Computed values

[DFT-PBE] TiO2-B, +3.6% axial strain in the [001] direction: calculated band gap = 2.65 eV; vs experimental value: TiO2 (TiO2 (B), C2/m): band gap = 3.0 eV (n-type)